DFT results

Experimentally, Na3BN2 (monoclinic, P21/c) has a density of 2.1 g/cm³. At the HSE06 hybrid DFT level, Na<sub>3</sub>BN<sub>2</sub> in I4/mmm, #139 shows a computed smallest direct band-gap energy E<sub>g</sub>,dir of 2.46 eV, a ρ of 2.11 g/cc and an E<sub>hull</sub> (compound itself excluded from the hull) of 64 meV atom⁻¹.